Calculated properties

Compound & Space group & Method & Result \\
\hline
ReTa₂RhBi₁₂O₂₈ & P1, no. 1 & HSE06 & calculated band gap with SOC 1.87 eV \\
K7AgBiTa7O24 & R3m & r²SCANh & calculated band gap with SOC 2.39 eV; density ρ 7.29 g/cc; signed distance to the hull of all other phases (positive above) 26 meV/atom \\
Mg₇Zn₈OsC₁₆O₄₈ & R3̄, no. 148 & HSE06 & calculated band gap with SOC 2.47 eV \\
lanthanum thorium tungsten oxide La₃ThW₆O₂₄ & P1, no. 1 & HSE06 & calculated band gap with SOC 2.17 eV; density ρ 6.90 g/cc; signed distance to the hull of all other phases (positive above) 31 meV/atom \\
Sn₁₂PtGe₁₁O₄₈ & Cmmm, no. 65 & B3LYP & calculated band gap with SOC 2.66 eV; density ρ 6.69 g/cc; signed distance to the hull of all other phases (positive above) 79 meV/atom \\
BiV3O9 & C2/m & HSE06 & calculated band gap with SOC 2.53 eV \\
TlIn11Si12Se36 & P321 & HSE06+D3 & calculated band gap with SOC 1.31 eV; density ρ 5.44 g/cc; signed distance to the hull of all other phases (positive above) 20 meV/atom \\
Cu8Cd7PdAl8S24 & Cm & r²SCANh & calculated band gap with SOC 0.30 eV; density ρ 4.06 g/cc; signed distance to the hull of all other phases (positive above) 57 meV/atom \\
Al₁₂Sr₈AsO₂₄I & P4̄3m, no. 215 & HSE06 & calculated band gap with SOC 2.15 eV \\
Sn₁₃O₃₂S₂ & Cmmm, no. 65 & HSE06 & calculated band gap with SOC 2.92 eV; density ρ 6.07 g/cc; signed distance to the hull of all other phases (positive above) 62 meV/atom \\
RuB₁₄₄O₂₃ & P3m1, no. 156 & HSE06 & calculated band gap with SOC 1.61 eV \\
Mg31SiTe24S8 & Cmm2 & HSEsol & calculated band gap with SOC 1.08 eV; density ρ 3.54 g/cc; signed distance to the hull of all other phases (positive above) 73 meV/atom \\
gold indium aluminum sulfide Au₁₇InAl₁₈S₃₆ & Amm2, no. 38 & B3LYP & calculated band gap with SOC 1.51 eV; density ρ 5.73 g/cc; signed distance to the hull of all other phases (positive above) 74 meV/atom \\
Li17Zr9N17 & P3m1 & HSE06 & calculated band gap with SOC 1.53 eV \\
lutetium aluminum oxide Lu₁₇Al₁₅O₄₈ & P1̄, no. 2 & HSE06 & calculated band gap with SOC 7.37 eV \\
Mg23OsMo8O48 & R3 & HSE06 & calculated band gap with SOC 2.26 eV; density ρ 4.56 g/cc; signed distance to the hull of all other phases (positive above) 81 meV/atom \\